Calculated properties

1. Mg3HgO4 [Cmmm], interstitial Mg, in equilibrium with the phases into which the crystal would decompose: r2SCAN with HSE06 band edges formation energy E$_{f}$ of the defect with charge +2 for a Fermi level at the top of the valence band 2.72 eV, formation energy E$_{f}$ of the defect with charge 0 for a Fermi level at the top of the valence band 5.87 eV
2. Hf1 O7 Si2 Sn1 [C2, monoclinic], vanadium incorporated on the hafnium sublattice: r2SCAN with HSE06 band edges (-2/-3) CTL above the VBM 3.40 eV, (-2/-3) CTL below the CBM 0.76 eV
3. As2 Sb1 Y4 [Cmcm, orthorhombic]: r2SCAN+rVV10 main component V$_{zz}$ of the EFG tensor at Sb 11.7 ×10²¹ V/m², main component V$_{zz}$ of the EFG tensor at As -2.07 ×10²¹ V/m², EFG asymmetry parameter η at the As site 0.37
4. Ag2 Ge1 S2 Se1 [Cmc2$_{1}$, orthorhombic]: r2SCAN meta-GGA upper limit of the intrinsic coercive field 34.5 MV/cm
5. Al1 Au2 Ba1 [P6$_{3}$/mmc, hexagonal]: r2SCAN meta-GGA main component V$_{zz}$ of the EFG tensor at Au 26.7 ×10²¹ V/m², EFG asymmetry parameter η at the Au site 0.00
6. Ba2CuSi2O7 [P-421m], Cu 2p core level, reference: copper, in space group 225: r2SCAN meta-GGA (remark: Divalent Cu's line probably comes out about 2 eV too low, so even the shift's sign may be wrong) VBM-referenced binding energy (BE) 930.34 eV, XPS binding energy shift -2.36 eV, final-state contribution to the CLS -1.21 eV
7. monoclinic LaTaO$_{4}$ [P2$_{1}$/c, monoclinic], tantalum monovacancy: HSE06 hybrid DFT (+3/+2) CTL above the VBM 1.26 eV
8. Al2 Au4 Cu1 [R$\bar{3}$m, rhombohedral]: r2SCAN meta-GGA spectral width of the hyperbolic regime 0.00 eV
9. YTiFe11C [Imm2]: r2SCAN+SOC m$_{L}$(Y) with spins along the a direction -0.007 μB, m$_{L}$(Ti) with spins along the a direction -0.018 μB, Y orbital moment for magnetization along the b axis -0.006 μB, Ti orbital moment for magnetization along the b axis -0.020 μB, C orbital moment for magnetization along the b axis -0.004 μB
10. F6 Hg3 Os1 [C2/m, monoclinic], 189Os Mössbauer spectrum: r2SCAN+rVV10 eQV_zz(Os) -2.22 mm/s, main component V$_{zz}$ of the EFG tensor at Os -3.11 ×10²¹ V/m², EFG asymmetry parameter η at the Os site 0.08
11. Br1 I1 Zr1 [P2$_{1}$/m, monoclinic]: r2SCAN+rVV10 shifted to the HSE06 gap photon energy at which the direct absorption coefficient reaches 10 μm⁻¹ 1.25 eV
12. K1 O12 P3 Zr2 [R$\bar{3}$c, rhombohedral], absolute temperature 300 K: r2SCAN meta-GGA median phonon mean free path for heat conduction 1.9 nm, median relaxation time of heat-carrying phonons 0.90 ps
13. Mo1 S2 Se4 W2 [P3m1, trigonal]: r2SCAN+SOC (remark: The undoped crystal's own electrons and holes change the coefficient by 10 μV/K or more up to 10¹⁸ per cm³ at 600 K and up to 10¹⁹ at 900 K, and the second set's often at heavier doping and lower temperature too. Those values, of which some even have their sign reversed, hang on the gap, and on giving electrons and holes the same relaxation time. r2SCAN usually makes a gap too narrow. HSE06 gives these bands a gap of 0.84 eV) undoped electrical conductivity over relaxation time along the c axis at 300 K 5.4e-08 ×10¹⁸ per Ω m s, undoped electrical conductivity over relaxation time along the c axis at 600 K 0.00014 ×10¹⁸ per Ω m s
14. Au1 Na2 P1 [Cmcm, orthorhombic]: r2SCAN meta-GGA Au quadrupolar coupling constant C$_{Q}$ (absolute value) 709 MHz, highest Au NQR frequency 363 MHz
15. Ir1 La1 N1 P1 [P4/nmm, tetragonal], 193Ir Mössbauer spectrum: r2SCAN meta-GGA nuclear quadrupole splitting of Ir -3.65 mm/s, main component V$_{zz}$ of the EFG tensor at Ir -23.6 ×10²¹ V/m², EFG asymmetry parameter η at the Ir site 0.00
16. O5 Y2 Zr1 [Pnma, orthorhombic], conduction-band electrons: HSE06+SOC Seebeck coefficient at 300 K and a carrier concentration of 1e+21 cm⁻³ -24 μV K⁻¹
17. La2 O8 S2 Ta3 [Pnnm, orthorhombic], nitrogen incorporated on the oxygen sublattice, 4g site at (0.13, 0.55, 0), under growth conditions most favorable to the defect: r2SCAN with HSE06 band edges (remark: further charges may be stable) formation energy E$_{f}$ of the defect with charge -1 for a Fermi level at the top of the valence band 0.99 eV
18. Ca1 Ga1 Ir1 Sn1 [Cmc2$_{1}$, orthorhombic]: r2SCAN meta-GGA main component V$_{zz}$ of the EFG tensor at Ir -8.50 ×10²¹ V/m², EFG asymmetry parameter η at the Ir site 0.70
19. W2MoS6 [P3m1], electrons: r2SCAN+SOC (remark: The undoped crystal's own electrons and holes change the coefficient by 10 μV/K or more up to 10¹⁸ per cm³ at 900 K, and the second set's often at heavier doping and lower temperature too. Those values hang on the gap, and on giving electrons and holes the same relaxation time. r2SCAN usually makes a gap too narrow. HSE06 gives these bands a gap of 1.35 eV) (S²σ/τ)_max at T = 300 K 12 ×10¹⁰ W/(m K² s), (S²σ/τ)_max at T = 600 K 32 ×10¹⁰ W/(m K² s), (S²σ/τ)_max at T = 900 K 49 ×10¹⁰ W/(m K² s)
20. Ga9 Ir2 [P2$_{1}$/c, monoclinic]: r2SCAN meta-GGA main component V$_{zz}$ of the EFG tensor at Ir 4.42 ×10²¹ V/m², EFG asymmetry parameter η at the Ir site 0.79, Ir quadrupolar coupling constant C$_{Q}$ (absolute value) 87.2 MHz, highest Ir NQR frequency 47.9 MHz
21. tetragonal NbP(001) on orthorhombic GeS(001): r2SCAN+rVV10 (remark: this method failed a lab check: work of separation) interfacial work of separation 1.09 J/m2
22. F6 H8 In1 N2 Na1 [Fm$\bar{3}$m, cubic], positive charge carriers (holes): HSE06+SOC (remark: The holes are so heavy that they may hop rather than move in bands, which the calculation assumes) Seebeck coefficient at 600 K and a carrier concentration of 1e+18 cm⁻³ 936 μV K⁻¹, Seebeck coefficient at 600 K and a carrier concentration of 1e+19 cm⁻³ 738 μV K⁻¹, Seebeck coefficient at 600 K and a carrier concentration of 1e+20 cm⁻³ 540 μV K⁻¹, Seebeck coefficient at 600 K and a carrier concentration of 1e+21 cm⁻³ 341 μV K⁻¹
23. Co2 Pt1 W1 [I$\bar{4}$m2, tetragonal]: r2SCAN+SOC MAE density -3.97 MJ/m³, E$_{MCA}$ -0.64 meV per magnetic atom
24. Au2 Pd9 V1 [P4/mmm, tetragonal]: r2SCAN+SOC orbital moment of V for c-axis magnetisation 0.000 μB, m$_{L}$(V) with spins along the a direction 0.009 μB
25. Ag1 O8 V3 [P2$_{1}$/m, monoclinic]: HSE06+SOC electrical conductivity per relaxation time σ/τ of the undoped material at 900 K 4.9e-05 ×10¹⁸ per Ω m s
26. Ba2 In3 Pd1 Pt4 [P$\bar{4}$m2, tetragonal]: r2SCAN meta-GGA main component V$_{zz}$ of the EFG tensor at Pd -0.84 ×10²¹ V/m²
27. Ge1 Ir1 Mg1 O6 [P$\bar{3}$1c, trigonal]: r2SCAN meta-GGA main component V$_{zz}$ of the EFG tensor at Ir 6.84 ×10²¹ V/m², EFG asymmetry parameter η at the Ir site 0.07, Ir quadrupolar coupling constant C$_{Q}$ (absolute value) 135 MHz, highest Ir NQR frequency 67.5 MHz
28. Mg1 N2 Zn2 [P$\bar{3}$m1, trigonal], aluminum incorporated on the zinc sublattice, at the chemical potentials of the host's decomposition phases: r2SCAN with HSE06 band edges energy of defect formation with the Fermi level at the gap centre 0.15 eV
29. SnSb2Te4 on Bi2Se3: r2SCAN+rVV10 with HSE06 band edges (remark: unreliable, as it has next to no gap) E$_{c}$(SnSb$_{2}$Te$_{4}$) - E$_{c}$(Bi$_{2}$Se$_{3}$) 0.389 eV
30. Ca8 Ga2 Sn1 [C2/m, monoclinic]: r2SCAN meta-GGA main component V$_{zz}$ of the EFG tensor at Sn 8.24 ×10²¹ V/m², EFG asymmetry parameter η at the Sn site 0.43
31. P3121 IrGe4(0001) on R-3c Al2O3(01-12): r2SCAN+rVV10 (remark: this method failed a lab check: work of separation) interfacial work of separation 0.64 J/m2
32. cubic Bi$_{2}$Sn$_{2}$O$_{7}$(110) on tetragonal MgH$_{2}$(100): r2SCAN+rVV10 interface dipole -0.22 eV